DFT results

Cu2Ir2Ca3Si4 (space group No. 71) | DFT-r2SCAN | states at the Fermi level per eV per atom of its element (Ca 3d): 0.32 | states at the Fermi level per eV per atom of its element (Ir 5d): 0.18 | states at the Fermi level per eV per atom of its element (Cu 3d): 0.067 | states at the Fermi level per eV per atom of its element (Si 3p): 0.31
dititanium trisulfide (space group No. 148) | DFT-r2SCAN | states at the Fermi level per eV per atom of its element (Ti 3d): 1.24 | states at the Fermi level per eV per atom of its element (S 3p): 0.090
Ga5Ca (space group No. 71) | DFT-r2SCAN | states at the Fermi level per eV per atom of its element (Ca 3d): 0.23 | states at the Fermi level per eV per atom of its element (Ga 4s): 0.065 | states at the Fermi level per eV per atom of its element (Ga 4p): 0.23
RuMo5V6 (space group No. 71) | DFT-r2SCAN | states at the Fermi level per eV per atom of its element (V 3d): 0.48 | states at the Fermi level per eV per atom of its element (Mo 4d): 0.41 | states at the Fermi level per eV per atom of its element (Ru 4d): 0.38
InCo2Mg2 (space group No. 71) | DFT-r2SCAN | states at the Fermi level per eV per atom of its element (Co 3d): 0.48 | states at the Fermi level per eV per atom of its element (In 5s): 0.045 | states at the Fermi level per eV per atom of its element (In 5p): 0.26
YPt2Si (space group Cmcm) | DFT-r2SCAN | states at the Fermi level per eV per atom of its element (Y 4d): 0.33 | states at the Fermi level per eV per atom of its element (Pt 5d): 0.16 | states at the Fermi level per eV per atom of its element (Si 3p): 0.32
Al2AgPr (space group No. 166) | DFT-r2SCAN | states at the Fermi level per eV per atom of its element (Pr 5d): 1.11 | states at the Fermi level per eV per atom of its element (Ag 4d): 0.071 | states at the Fermi level per eV per atom of its element (Al 3p): 0.37
Al4NiLa (space group No. 63) | DFT-r2SCAN | states at the Fermi level per eV per atom of its element (La 5d): 0.47 | states at the Fermi level per eV per atom of its element (La 4f): 0.090 | states at the Fermi level per eV per atom of its element (Ni 3d): 0.27 | states at the Fermi level per eV per atom of its element (Al 3p): 0.23
ordered MgRh2Sn0.5Ge0.5 (space group No. 123) | DFT-r2SCAN | states at the Fermi level per eV per atom of its element (Rh 4d): 0.52 | states at the Fermi level per eV per atom of its element (Sn 5s): 0.018 | states at the Fermi level per eV per atom of its element (Sn 5p): 0.32 | states at the Fermi level per eV per atom of its element (Ge 4s): 0.032 | states at the Fermi level per eV per atom of its element (Ge 4p): 0.30
Bi6PtNi2 (space group No. 162) | r2SCAN+rVV10 | states at the Fermi level per eV per atom of its element (Ni 3d): 0.38 | states at the Fermi level per eV per atom of its element (Pt 5d): 0.18 | states at the Fermi level per eV per atom of its element (Bi 6s): 0.043 | states at the Fermi level per eV per atom of its element (Bi 6p): 0.40
In3PtRhY3Ge (space group No. 174) | DFT-r2SCAN | states at the Fermi level per eV per atom of its element (Y 4d): 0.56 | states at the Fermi level per eV per atom of its element (Rh 4d): 0.35 | states at the Fermi level per eV per atom of its element (Pt 5d): 0.12 | states at the Fermi level per eV per atom of its element (In 5s): 0.028 | states at the Fermi level per eV per atom of its element (In 5p): 0.37 | states at the Fermi level per eV per atom of its element (Ge 4s): 0.008
CeCoGe (space group P4/nmm) | DFT-r2SCAN | states at the Fermi level per eV per atom of its element (Ce 5d): 0.60 | states at the Fermi level per eV per atom of its element (Ce 4f): 1.75 | states at the Fermi level per eV per atom of its element (Co 3d): 0.76 | states at the Fermi level per eV per atom of its element (Ge 4s): 0.008 | states at the Fermi level per eV per atom of its element (Ge 4p): 0.41